First-principles data

r2SCAN+rVV10 with HSE06's edges predicts that Rh3InSn (R-3m, #166) (partner: GaN(10-10)) has a Schottky barrier for electrons against GaN(10−10) by r2SCAN+rVV10 with HSE06's edges of 1.77 eV and a Schottky barrier for holes against GaN(10−10) by r2SCAN+rVV10 with HSE06's edges of 1.47 eV.
r2SCAN+rVV10 with HSE06's edges gives ScTc2SiC (Cmcm, #63) (partner: GaN(10-10), face: (0 1 0)) a Schottky barrier for electrons against GaN(10−10) by r2SCAN+rVV10 with HSE06's edges of 1.46 eV and a Schottky barrier for holes against GaN(10−10) by r2SCAN+rVV10 with HSE06's edges of 1.79 eV.
r2SCAN+rVV10 with HSE06's edges gives HfB (Cmcm, #63) (partner: GaN(10-10)) a Schottky barrier for electrons against GaN(10−10) by r2SCAN+rVV10 with HSE06's edges of 1.28 eV and a Schottky barrier for holes against GaN(10−10) by r2SCAN+rVV10 with HSE06's edges of 1.96 eV.
r2SCAN+rVV10 with HSE06's edges gives eta-Hf3N2 (R-3m) (partner: GaN(10-10)) a Schottky barrier for electrons against GaN(10−10) by r2SCAN+rVV10 with HSE06's edges of 1.43 eV and a Schottky barrier for holes against GaN(10−10) by r2SCAN+rVV10 with HSE06's edges of 1.82 eV.
r2SCAN+rVV10 with HSE06's edges predicts that V3N2 (R-3c, #167) (partner: GaN(10-10), face: (1 0 1)) has a Schottky barrier for electrons against GaN(10−10) by r2SCAN+rVV10 with HSE06's edges of 1.00 eV and a Schottky barrier for holes against GaN(10−10) by r2SCAN+rVV10 with HSE06's edges of 2.24 eV.